compound & system & theory & remark & core-level Hf 4f7/2 binding energy (from the vacuum level of the adsorbate-free surface, calibrated to one measured line) [eV] \\
\hline
hydroxylated m-HfO$_2$($\bar{1}$11) slab with 2.3 singly coordinated and 2.3 bridge-bonded OH groups per nm² of surface & surface Hf atom (bonded to 6 O, and to O of the adsorbate; 1.8 Å below the adsorbate-free surface's top heavy atom) beside intact adsorbed H2O, adsorbate coverage of 0.76 per nm² & HSE06 ΔSCF on r²SCAN+rVV10 geometries & its lab check passed, but had no case like this; its calibration, in a metal, may not carry over; less sure for a transition metal in a compound & 21.47 \\